Calculated properties

We ran PBEsol on Ca9Te2SeC9 (P-62m) and found that its mh* (harmonic average over directions) is 0.437 mₑ.

When rhombohedral K2PbMo2O8 (#166) (using the Tl2PbMo2O8 cell parameters) is calculated with OFR2, the mh* (harmonic average over directions) is 1.274 mₑ.

We ran r2SCAN on orthorhombic YAuOS (#67) (biaxial ε∥ = +2%, (001) plane) (remark: doubtful) and found that its mh* (harmonic average over directions) is 0.392 mₑ.

When BP (P63/mmc) (+1.5% biaxial strain in the (0001) plane, other dimensions held) is calculated with HLE17, the mh* (harmonic average over directions) is 0.563 mₑ.

We ran PBEsol on trigonal CdMg2ZnS4 (#156) and found that its mh* (harmonic average over directions) is 0.533 mₑ, its Hill-averaged shear modulus GH is 19.88 GPa, its aggregate Young's modulus Y (VRH) is 53.96 GPa, its elastic stiffness c11 is 90.05 GPa and its elastic stiffness c12 is 50.91 GPa.

We ran GAM on rhombohedral CaLu2ZrO6 (#146) and found that its mh* (harmonic average over directions) is 2.436 mₑ.

We ran rVV10 on rhombohedral InBiSe2 (#160) (uniaxial [1-100] strain of +1%) (remark: doubtful: the gap is so narrow that the bands may be inverted) and found that its mh* (harmonic average over directions) is 0.124 mₑ.

When CuCN (P6mm) (on the lattice of AuCN) is calculated with LDA, the mh* (harmonic average over directions) is 2.936 mₑ.

When KO (Cmce) (-1.5% uniaxial strain along [100]) is calculated with mBJ (remark: doubtful), the mh* (harmonic average over directions) is 7.569 mₑ.

We ran PBEsol on monoclinic RbAuH2S2 (#6) (remark: doubtful) and found that its mh* (harmonic average over directions) is 0.287 mₑ.

When monoclinic Mg4Sn4TeSSe6 (#8) (using the Mg4Zn4TeSSe6 cell parameters) is calculated with PBEsol (remark: doubtful: the gap is so narrow that the bands may be inverted), the mh* (harmonic average over directions) is 0.618 mₑ.

When trigonal CsRbMgFeH6 (#156) is calculated with PBEsol (remark: doubtful), the mh* (harmonic average over directions) is 8.406 mₑ.

We ran SCAN on tetragonal Na2H4InO4Cl (#129) (remark: doubtful) and found that its mh* (harmonic average over directions) is 5.821 mₑ.

When monoclinic MgCd2Zn2O5 (#9) is calculated with PBEsol (remark: doubtful), the mh* (harmonic average over directions) is 0.324 mₑ.

When C4H12Br4FeP (F-43m) (at 1.5 GPa) is calculated with r2SCAN+D3(BJ), the mh* (harmonic average over directions) is 0.934 mₑ and the largest local spin magnetic moment μ_spin is 3.836 μ_B.

We ran r2SCAN on trigonal MgZnSe2 (#156) (uniaxial [0001] strain of +1.5%) and found that its mh* (harmonic average over directions) is 0.455 mₑ, its E_strained − E_unstrained is 1.368 meV/atom and its tension-positive uniaxial stress is 1.246 GPa.